Simulation summary

[HSEsol] rhombohedral gallium aluminum phosphide Ga3AlP4 in R3m, -2.4% uniaxial strain along [0001]: computed band gap = 1.90 eV
[r2SCAN meta-GGA] tetragonal HfAu intermetallic in P4/nmm, on the lattice of TaAu: mean nearest-neighbour distance = 2.876 Å, mean bond length between the Hf site and its 12 nearest neighbours = 2.934 Å
[SevenNet-0 (machine-learned potential)] Mg3N2 in P63/mmc (remark: without LO-TO splitting): maximum zone-center phonon frequency (no LO-TO splitting) = 604 cm⁻¹
[MACE-MPA-0 (machine-learned potential)] Sc4TiN4 in I4/m: C44 = 116.9 GPa, Poisson's ratio (Voigt–Reuss–Hill average) = 0.198, longitudinal sound velocity vl (polycrystalline) = 8.605 km s⁻¹, vt (polycrystal) = 5.279 km s⁻¹, ΘD (elastic) = 747.7 K
[PBEsol+U] monoclinic calcium cadmium zinc sulfide CaCdZnS3 in Cm: average electron effective mass = 0.24 m0
[r2SCAN meta-GGA] tetragonal In5NSb4 in I-4 (remark: without LO-TO splitting): maximum zone-center phonon frequency (no LO-TO splitting) = 458 cm⁻¹
[GGA-PBEsol] monoclinic Al4GeO8 in C2/m: softest optical mode frequency at q = 0 (negative if unstable) = 166.8 cm⁻¹, average ε∞ = 3.261, static refractive index n(0) averaged over directions = 1.806
[r2SCAN meta-GGA] trigonal rubidium lithium mercury fluoride RbLiHgF6 in P312, on the lattice of KLiHgF6: mean nearest-neighbour distance = 2.074 Å, mean bond length between the Rb site and its 6 nearest neighbours = 2.699 Å
[N12] stannite Cu2HgS4Sn (remark: without LO-TO splitting): maximum zone-center phonon frequency (no LO-TO splitting) = 345 cm⁻¹
[optB88-vdW] tetragonal Nb2VZn intermetallic in P4/mmm: electronic density of states near the Fermi level (within about 0.2 eV) = 0.874 states/eV per atom, Fermi velocity averaged over the Fermi surface = 3.327 10⁵ m/s
[r2SCAN meta-GGA] CsCl-type AlPd, -1.2% biaxial strain in the (001) plane (remark: doubtful: the k-mesh, or the interpolation on it, may be too coarse): E_strain = 0.673 meV/atom, mean in-plane stress (negative in compression) = -1.250 GPa
[HSE06 hybrid DFT] Sn4CGe3 in Amm2: atomic volume = 25.6 Å3/atom
[GW (G0W0@HSE06)] CaAg2GeS4 in I222, -0.75% uniaxial strain along [100]: computed min. direct gap = 2.301 eV
[HISS] rhombohedral Cd6HgSe3Te4 in R3m: computed min. direct gap = 1.067 eV, reciprocal of the direction-averaged inverse hole effective mass = 0.258 m0
[PBEsol+DMFT] trigonal molybdenum ruthenium iridium oxide MoRuIrO6 in P3m1, +1% biaxial strain in the (0001) plane: largest lasting magnetic moment of any d shell in the paramagnetic regime = 1.822 μB, maximum equal-time d-shell moment = 2.167 μB
[HSE06 hybrid DFT] orthorhombic MoPt2 intermetallic in Immm, -1.6% biaxial strain in the (100) plane: softest optical mode frequency at q = 0 (negative if unstable) = 118.6 cm⁻¹